Simulation summary

When MnGa2Al6 (#189) is calculated with r2SCAN+rVV10 (remark: doubtful: it includes the strain energy of another functional's geometry), the energy of formation is -0.02 eV per atom.